Computed values

## gas-phase reaction SiCl2(NH3) → SiCl2 + NH3
a collision-limit estimate on PBE0-D3(BJ) results
remark: not checked against measurements
log10 of the upper limit to the high-pressure-limit rate constant (s⁻¹) at 200 °C: 6.8
log10 of the upper limit to the high-pressure-limit rate constant (s⁻¹) at 300 °C: 8.6
log10 of the upper limit to the high-pressure-limit rate constant (s⁻¹) at 400 °C: 9.8

## gas-phase reaction HfCl3(OEt) → HfCl2(OEt) + Cl
a collision-limit estimate on PBE0-D3(BJ) results
remark: not checked against measurements
log10 of the upper limit to the high-pressure-limit rate constant (s⁻¹) at 200 °C: -38.2
log10 of the upper limit to the high-pressure-limit rate constant (s⁻¹) at 300 °C: -28.5
log10 of the upper limit to the high-pressure-limit rate constant (s⁻¹) at 400 °C: -21.7

## gas-phase reaction RhCp(CO)(SMe2) → RhCp(SMe2) + CO
a collision-limit estimate on r2SCAN-D4//PBE0-D3(BJ) results
remark: not checked against measurements; a ground state's spin is unsure
log10 of the upper limit to the high-pressure-limit rate constant (s⁻¹) at 200 °C: -9.5
log10 of the upper limit to the high-pressure-limit rate constant (s⁻¹) at 300 °C: -4.5
log10 of the upper limit to the high-pressure-limit rate constant (s⁻¹) at 400 °C: -1.0

## gas-phase reaction SnMe3(OH) → SnMe2(OH) + Me
a collision-limit estimate on ωB97M(2)//PBE0-D3(BJ) results
remark: not checked against measurements
log10 of the upper limit to the high-pressure-limit rate constant (s⁻¹) at 200 °C: -14.1
log10 of the upper limit to the high-pressure-limit rate constant (s⁻¹) at 300 °C: -8.4
log10 of the upper limit to the high-pressure-limit rate constant (s⁻¹) at 400 °C: -4.4

## gas-phase reaction Mo(OH)4 → Mo(OH)3 + OH
a collision-limit estimate on ωB97M-V//PBE0-D3(BJ) results
remark: not checked against measurements
log10 of the upper limit to the high-pressure-limit rate constant (s⁻¹) at 200 °C: -21.1
log10 of the upper limit to the high-pressure-limit rate constant (s⁻¹) at 300 °C: -14.3
log10 of the upper limit to the high-pressure-limit rate constant (s⁻¹) at 400 °C: -9.6

## gas-phase reaction Zn(acac)2 → Zn(acac) + acac, acac: acetylacetonato
a collision-limit estimate on ωB97M-V//PBE0-D3(BJ) results
remark: not checked against measurements
log10 of the upper limit to the high-pressure-limit rate constant (s⁻¹) at 200 °C: -24.6
log10 of the upper limit to the high-pressure-limit rate constant (s⁻¹) at 300 °C: -16.5
log10 of the upper limit to the high-pressure-limit rate constant (s⁻¹) at 400 °C: -10.9

## gas-phase reaction GeH → Ge + H
a collision-limit estimate on CCSD(T)//PBE0-D3(BJ) results
remark: not checked against measurements
log10 of the upper limit to the high-pressure-limit rate constant (s⁻¹) at 200 °C: -15.0
log10 of the upper limit to the high-pressure-limit rate constant (s⁻¹) at 300 °C: -9.7
log10 of the upper limit to the high-pressure-limit rate constant (s⁻¹) at 400 °C: -6.1

## gas-phase reaction Si(SiH3)(OMe)3 → Si(OMe)3 + SiH3
a collision-limit estimate on ωB97M(2)//PBE0-D3(BJ) results
remark: not checked against measurements
log10 of the upper limit to the high-pressure-limit rate constant (s⁻¹) at 200 °C: -18.8
log10 of the upper limit to the high-pressure-limit rate constant (s⁻¹) at 300 °C: -12.4
log10 of the upper limit to the high-pressure-limit rate constant (s⁻¹) at 400 °C: -7.9

## gas-phase reaction YCl2(SH) → YCl2 + SH
a collision-limit estimate on CCSD(T)//PBE0-D3(BJ) results
remark: not checked against measurements
log10 of the upper limit to the high-pressure-limit rate constant (s⁻¹) at 200 °C: -25.9
log10 of the upper limit to the high-pressure-limit rate constant (s⁻¹) at 300 °C: -18.4
log10 of the upper limit to the high-pressure-limit rate constant (s⁻¹) at 400 °C: -13.1

## gas-phase reaction Ti(MeCp)(OtBu)3 → Ti(MeCp)(OtBu)2 + OtBu
a collision-limit estimate on r2SCAN-D4//PBE0-D3(BJ) results
remark: not checked against measurements
log10 of the upper limit to the high-pressure-limit rate constant (s⁻¹) at 200 °C: -19.2
log10 of the upper limit to the high-pressure-limit rate constant (s⁻¹) at 300 °C: -12.1
log10 of the upper limit to the high-pressure-limit rate constant (s⁻¹) at 400 °C: -7.2

## gas-phase reaction LaCp2(nPr) → LaCp2 + nPr
a collision-limit estimate on ωB97M-V//PBE0-D3(BJ) results
remark: not checked against measurements
log10 of the upper limit to the high-pressure-limit rate constant (s⁻¹) at 200 °C: -10.9
log10 of the upper limit to the high-pressure-limit rate constant (s⁻¹) at 300 °C: -5.7
log10 of the upper limit to the high-pressure-limit rate constant (s⁻¹) at 400 °C: -2.0

## gas-phase reaction AlH2(NEtMe) → AlH2 + NEtMe
a collision-limit estimate on PBE0-D3(BJ) results
remark: not checked against measurements
log10 of the upper limit to the high-pressure-limit rate constant (s⁻¹) at 200 °C: -22.4
log10 of the upper limit to the high-pressure-limit rate constant (s⁻¹) at 300 °C: -15.2
log10 of the upper limit to the high-pressure-limit rate constant (s⁻¹) at 400 °C: -10.2